First-principles data

compound	symmetry	system	method	remark	result
gas-phase oxidative addition Rh(acac)(cod) + HCl → RhH(acac)(cod)Cl	-	acac: acetylacetonate, cod: 1,5-cyclooctadiene	transition-state theory with Eckart tunneling on r2SCAN-D4//ωB97X-D3(BJ)	the same calculation in ωB97M-V missed its lab check on rates; may be far slower at low pressure	log10(k∞/cm³ molecule⁻¹ s⁻¹) at 100 °C -17.7; log10(k∞/cm³ molecule⁻¹ s⁻¹) at 200 °C -16.8; log10(k∞/cm³ molecule⁻¹ s⁻¹) at 300 °C -16.1; log10(k∞/cm³ molecule⁻¹ s⁻¹) at 400 °C -15.7
InP:Si (F-43m, [Si] = 1.2×10²¹ cm⁻³, 6.25% of the In sublattice)	-	periodic array of neutral dopants, at the undoped r2SCAN+rVV10 lattice, no spin-orbit coupling	LAK on r2SCAN geometries	the same calculation in HSE06 missed its lab check	calculated Eg(charged) − Eg(neutral) for the undoped host with as many extra electrons in jellium -0.007 eV
Ti(cyclo[CCHCHCHCH])Cl3 adsorbed on Al-terminated γ-TiAl(110)	-	-	rev-vdW-DF2	-	max. Ti-Cl bond length (adsorbate) 2.55 angstrom
Pt	Fm-3m	O migration by the interstitial mechanism	RPBE + harmonic transition-state theory on rescaled r2SCAN geometries and vibrations	the same calculation in r2SCAN missed its lab check on diffusivities; run without spin, though r2SCAN would give the crystal moments; most of the impurity would be trapped at vacancies, so a measured diffusivity would be lower	base-10 logarithm of the diffusivity D (m²/s) at 100 °C -25.4; base-10 logarithm of the diffusivity D (m²/s) at 400 °C -16.7; base-10 logarithm of the diffusivity D (m²/s) at 800 °C -12.7; Arrhenius activation energy Ea of diffusion at 400 °C 1.45 eV; log10 of the diffusion pre-exponential factor D0 (m²/s) at 400 °C -5.9
bare Ru(0001)	-	C atom (in C5H5; bonded to H and 2 C, and to Ru of the surface; one of 4 alike) of the adsorbed product of the step RuCp2 → Ru(C5H5)* + C5H5*, coverage 0.99 per nm²	RPBE ΔSCF on r2SCAN+rVV10 geometries	not checked against measurements; the product may have lower forms	chemical shift of the carbon 1s binding energy relative to C with one H, 2 C and one Ru as neighbours in ruthenocene vapour, with the surface's pre-adsorption work function added -1.12 eV
α-quartz SiO2(0001) slab with 0.7 HCl adsorbed per nm² of its initially bare, Si–O–Si-bridged face	-	reaction HCl(g) → HCl(surface, split or whole), 1.44 nm² cell	rev-vdW-DF2//r2SCAN+rVV10	not checked against measurements; a rebuilt layer, which a real surface needn't reach	mean energy change of the reaction on going from zero to this coverage -0.84 eV
the gas-phase dissociation MoO2FCl → MoO2F + Cl	-	-	ωB97M-V//ωB97X-D3(BJ)	not checked against measurements	BDE(0 K) 4.16 eV
hawleyite (CdS)	-	P interstitial (P_i)	r2SCAN meta-GGA	the spin is unsure; a lower state may be missing	number of unpaired spins in charge state +3 0.0; number of unpaired spins in charge state +2 1; number of unpaired spins in charge state +1 0.0; number of unpaired spins in charge state 0 1; number of unpaired spins in charge state -1 0.0; on-site magnetic moment of P in the +2 charge state, integrated over the PAW sphere 0.30 Bohr magnetons
In-Ga-Zn oxide (amorphous, 5:1:3 metal atomic ratio)	-	O atom (bonded to 3 In and 1 Zn at 1.94 to 2.31 Å), defect-free, quenched sample 4	r2SCAN with semicore states	such values missed their lab check; a learned potential made the glass	¹⁷O QCC (C_Q) 2.70 MHz
interface between bcc Ta(110) and CsCl-structured NiAl(110)	-	listed from the bottom up, matched at 6:4 surface cells, each crystal's close-packed rows turned from the last one's by 16°	DFT (PBEsol)	the same calculation in r2SCAN missed its lab check; an idealized interface	work of adhesion between lower tantalum and upper NiAl 3.91 J m-2
ZrO2 in the tetragonal P42/nmc phase	-	clamped to the polar phase's (111) plane at -3% biaxial strain, in its own lowest orientation	DFT (PBEsol)	not checked against measurements; the tetragonal cell is distorted, and is tetragonal only on average	average high-frequency dielectric constant ε∞ 5.26
InGaZnO4	P2/m	Zn on Ga's site next to Zn on Ga's site, Ga and Zn ordered in rows, charge +1, spin 3/2, about Cs symmetry, nucleus: Ga with 5 O at 1.84 to 2.15 Å, 3.97 Å from the atom with the most spin, mean of 2 alike	r2SCAN on HSE06 geometries	-	integrated spin magnetization in the atom's Voronoi volume -0.007 electrons
In-Ga-O in the amorphous phase (In:Ga at. ratio 1:1)	-	Ga atom (neighbours O at 1.81, 1.87, 1.99 and 2.08 Å; H at 1.59 Å; nearest metal Ga at 3.04 Å; 1.58 Å from the defect) at an O vacancy holding one H (charge -1; as H on metal; the missing O was bonded to 3 In and 1 Ga; nearest metals Ga at 1.7 Å, In at 1.8 Å, In at 2.5 Å, Ga at 3.6 Å and Ga at 3.7 Å)	r2SCAN ΔSCF	not checked against measurements; a learned potential made the glass; metals trap two of the electrons, and in HSE06 such forms are almost never as stable as charge +1; without the cell's charged background, about 0.2 eV higher per unit of positive charge	Ga 2p core-level binding energy shift relative to the Ga average in the defect-free film -0.16 eV
AlN(0001) with 0.75 ML NH2 + 0.25 ML NH3 on the surface Al atoms	-	reaction N-H* + MoO2Br2 → N-MoO2Br* + HBr, 1.00 nm² cell	r2SCAN+rVV10	not checked against measurements; the polar slab has an unscreened field	reaction energy from the separated reactants to the separated products 0.28 eV
Si2CN4	No. 41	Al-on-Si substitution (AlSi)	HSE06 hybrid DFT	a lower state may be missing; not checked against measurements	E_ZPL (electron capture, initial charge 0) 5.19 eV; relaxation energy E_rel (electron capture, initial charge 0) 0.58 eV; avg. phonon energy (e⁻ capture at q = 0) 90 meV; lower bound on the HR factor for electron capture at charge 0 6.4; classical electron capture barrier ΔEb (initial charge 0) 9.25 eV; PL band maximum ħω_max for radiative capture of a CBM electron in charge state 0 4.61 eV
Si dangling bond with two Si and one O back bonds near the Si(001)/Al2O3 interface	-	0.6 Å into the Si from interface 2, the lower (001) face of Si against Al2O3, total charge 0, reaction: Si• + H2O → Si-OH + H	HISS	one path at one site in one model; the molecule starts bonded to another atom; a route with other bond changes is lower; the released atom ends up bonded, not free; an end point may not be fully relaxed; not checked against measurements	forward reaction barrier 1.82 eV
gas-phase dissociation AlMe(OH) → Al(OH) + CH3	-	-	PBE0-D3(BJ)//ωB97X-D3(BJ)	not checked against measurements	BDE(0 K) 1.51 eV
In-Ga-Zn oxide (amorphous, 5:1:6 metal atomic ratio)	-	Zn atom (bonded to 4 O; 3.59 Å from the defect) at an O vacancy holding one H (charge +1; as H on metal; the missing O was bonded to 1 In, 1 Ga and 1 Zn; nearest metals Ga at 1.8 Å, In at 2.0 Å, Zn at 2.8 Å, In at 3.4 Å and Zn at 3.7 Å)	HSE06 on r2SCAN geometries	such values missed their lab check; a learned potential made the glass; the sign means little, as η is near 1	zinc-67 quadrupolar coupling C_Q 18.7 MHz
Si–H oxidation in SiH(SiH3)2–H (Si model cluster) by ClO⁻(aq)	-	3 further explicit waters, etchant at 1 mol/L, multistep oxidation	r2SCAN-D4/SMD//B3LYP-D4	this method missed its lab check; the change with temperature is unreliable	log10 of the Eyring rate constant per bond (s⁻¹) at 80 °C and 1 M etchant 3.8
Ir	No. 225	He interstitial (He_i), most stable site, He next to 4 Ir	r2SCAN meta-GGA	rough, from a coarse k-mesh	trace of the relaxation volume tensor 7.6 Å³
gas-phase dissociative ionization e⁻ + isoprene → CH3C(CH2)CCH2 + H⁺ + 2 e⁻	-	parent molecule: 2-methyl-1,3-butadiene	B2GP-PLYP-D3(BJ)//ωB97X-D3(BJ)	this method's mean absolute error is over its lab check's limit	thermochemical threshold at 0 K 17.82 eV
bare RuAl(110) surface	-	Cl atom (bonded to Si, and to Ru of the surface; one of 2 alike) of intact adsorbed SiCl4, coverage 1.00 per nm²	PBEsol ΔSCF on r2SCAN+rVV10 geometries	its lab check passed, but had no case like this; at best metastable, as a reacted form is lower	binding energy of the Cl 2p3/2 photoemission line (zero at the Fermi level, calibrated using one measured line) 200.60 eV
HF-induced Si–Si bond scission in the silicon model cluster Si(OH)3–SiH3 in the aqueous phase	-	3 further explicit waters, etchant at 1 mol/L, associative path	ωB97M-V/C-PCM//B3LYP-D4	this method missed its lab check; the change with temperature is unreliable	log10 of the Eyring rate constant per bond (s⁻¹) at 80 °C and 1 M etchant -0.4
orthorhombic HfO2(100) on amorphous SiO2	-	O atom (bonded to 1 O at 1.42 Å and 2 Hf at 2.03 to 2.16 Å; bonded to the added O; 0.1 Å into the orthorhombic HfO2 from the interface) at interstitial O (charge 0; 1.3 Å into the amorphous SiO2 from the interface) in a stack	r2SCAN ΔSCF on HSE06 geometries	atoms' shifts narrowly missed their lab check; one small model of the interface	core-level O 1s binding-energy shift (relative to the mean line inside the orthorhombic HfO2 without the defect) 2.70 eV
clean (110) facet of Mo	-	reaction Mo(NMe2)4 → Mo(NMe2)3* + NMe2* (Mo(NMe2)4 = tetrakis(dimethylamido)molybdenum), 1.12 nm² cell	RPBE//r2SCAN+rVV10	not checked against measurements; other bonds change too	ΔE, separated reactants → adsorbed products -1.34 eV
Si2H6/Cu(111), clean surface	-	coverage 1.14 per nm², intact	RPBE	partly dissociated, with a bond stretched by over 18%; at best metastable, as a reacted form is lower in r2SCAN+rVV10	minimum Si-Cu distance between adsorbate Si and surface Cu 2.39 angstrom
CHCHCH_ads → CHCHC_ads + H_ads on silicon-terminated TiSi2(111) with the C54 structure	-	-	harmonic transition-state theory on optB88-vdW//rev-vdW-DF2	the same calculation in rev-vdW-DF2 missed its lab check on barriers	log10 kf(200 °C) in s⁻¹ -0.9; log10 kf(300 °C) in s⁻¹ 1.6; log10 kf(400 °C) in s⁻¹ 3.4; log10 of the reverse rate constant in s⁻¹ at 300 °C, per site at unit coverages 4.2
sapphire (Al2O3)	-	Fe-on-Al substitution (FeAl), charge 0, spin 5/2, about C3 symmetry, nucleus: Al with 6 O at 1.85 to 1.97 Å, 3.56 Å from the atom with the most spin, mean of 3 alike	r2SCAN on HSE06 geometries	the isotropic part lacks core polarization	isotropic component of the aluminum-27 hyperfine interaction 0.93 MHz; b(²⁷Al) = (A∥ − A_iso)/2 0.49 MHz
gas-phase reaction SeH(CF3) → Se + CHF3	-	-	ωB97M(2)//ωB97M-V	not checked against measurements; the products need a change of spin	ΔH‡_298K for a single step 263.0 kJ/mol
B-Nb2O5	-	Sc-on-Nb substitution (ScNb)	r2SCAN meta-GGA	-	shortest Sc–O bond length, q = 0 1.96 angstrom; off-centre displacement of the Sc atom at charge 0 0.19 angstrom
In-Zn-O in the amorphous phase (In:Zn at. ratio 1:3)	-	Zn atom (neighbours O at 1.89, 1.99, 2.00 and 2.02 Å; nearest metal Zn at 2.61 Å; 3.93 Å from the defect) at interstitial H (charge +1; as a hydroxyl; nearest metals Zn at 2.5 Å, In at 2.6 Å, Zn at 2.6 Å, Zn at 2.6 Å and Zn at 2.6 Å)	r2SCAN meta-GGA	such values missed their lab check; a learned potential made the glass	zinc-67 quadrupolar coupling C_Q -17.1 MHz; quadrupole asymmetry parameter η 0.69
RhH(PF3)3 on the Al/Rh-terminated (110) surface of RhAl	-	-	rev-vdW-DF2	some starts fell apart, so it may be short-lived	Bader charge on the adsorbate (net) -1.00 e; Δφ on adsorption at 1.77 nm² per adsorbate 0.28 eV; maximum harmonic vibrational wavenumber of the adsorbate 1351 cm⁻¹